{"compound": "Fr3K2AgSbP", "space_group": "R3m, rhombohedral", "method": "HSE06", "remark": "doubtful: it includes the strain energy of another functional's geometry", "alloy formation enthalpy from the R-3m parent compounds Fr3K2AgSb2 and Fr3K2AgP2 [meV atom⁻¹]": 1.444}